Calculated properties

1. bare Ta(110), ordered monolayer of the alkyne C20H38 (R-C≡CH → RCC* + ½ H2, R = octadecyl), 4.35 molecules per nm², 1 per cell: optB88-vdW on rev-vdW-DF2 geometries (remark: not checked against measurements; noisy by about 0.05 eV) work function of the uncoated surface 4.99 eV
2. bare RuAl(110), ordered monolayer of the amine C6H7N (R-NH2 → RNH2*, R = phenyl), 3.19 molecules per nm², 2 per cell: r²SCAN+rVV10 on rev-vdW-DF2 geometries (remark: not checked against measurements; r2SCAN+rVV10's magnetism here may be an artefact) work function of the uncoated surface 4.82 eV
3. bare (100)-oriented copper surface, ordered monolayer of C6H6O (R-OH → RO* + ½ H2, R = phenyl), coverage 4.51 molecules nm⁻², 2 per surface cell: optB88-vdW on rev-vdW-DF2 geometries (remark: not checked against measurements; noisy by about 0.05 eV) work function of the uncoated surface 4.83 eV
4. bare RuO2(110), ordered monolayer of the alcohol C4H10O (R-OH → RO* + H*, R = butyl, H* on a surface anion), 3.4 molecules per nm², 2 per cell: BEEF-vdW on rev-vdW-DF2 geometries (remark: not checked against measurements; r2SCAN+rVV10's magnetism here may be an artefact) work function of the uncoated surface 5.79 eV
5. bare Al(111), ordered monolayer of the alkyne C14H26 (R-C≡CH → RCC* + ½ H2, R = dodecyl), 3.63 molecules per nm², 1 per cell: rev-vdW-DF2 (remark: not checked against measurements) work function of the uncoated surface 4.27 eV
6. bare (111)-oriented platinum surface, ordered monolayer of the sulfonic acid C6H6O3S (R-SO3H → RSO3* + ½ H2, R = phenyl), coverage 3.75 molecules nm⁻², 1 per surface cell: rev-vdW-DF2 (remark: not checked against measurements) work function of the uncoated surface 5.98 eV
7. bare (111)-oriented iridium surface, ordered monolayer of the phosphonic acid C11H26NO3P (R-PO(OH)2 → RPO3H* + ½ H2, R = 11-aminoundecyl), coverage 4.49 molecules nm⁻², 2 per surface cell: BEEF-vdW on rev-vdW-DF2 geometries (remark: not checked against measurements) work function of the uncoated surface 5.72 eV
8. bare Rh(111), ordered monolayer of the alkyne C10H18 (R-C≡CH → RCC* + ½ H2, R = octyl), 4.6 molecules per nm², 2 per cell: optB88-vdW on rev-vdW-DF2 geometries (remark: not checked against measurements; noisy by about 0.05 eV) work function of the uncoated surface 5.46 eV